Calculated properties

When FeCuLuBaO$_{5}$ (P4mm, #99) (uniaxial strain ∥ [110]: -0.75%) is calculated with r2SCAN (remark: not the ground state), the average lateral strain is 0.290 %.

We ran PBEsol on NiCu$_{5}$Co$_{4}$ (P2/m, #10) and found that its mean distance d$_{avg}$ of the 12 nearest atoms from the Cu site is 2.491 Å.